Computed values

At the HISS level, substitutional Co on the Ti site (Co_Ti) in rutile titanium(IV) oxide [P4_2/mnm] (total magnetization (μB): 1 for q = 0, 2 for q = -1, metastable minimum for q = -1) (remark: the same atoms are lower as another defect; a lower electronic state was found; depends on the cell's size; the host also self-traps holes; such barriers missed their lab check, and real ones can be far lower) shows a classical hole-capture energy barrier from the crossing of the configuration-coordinate curves, initial charge -1 of 0.02 eV and an activation barrier for capture of a hole at charge -1, Marcus model of 0.03 eV.